First-principles data

r2SCANh predicts that KPbBiTeO6 in R-3 has a magnetic moment per atom of 0.00 Bohr magnetons per atom.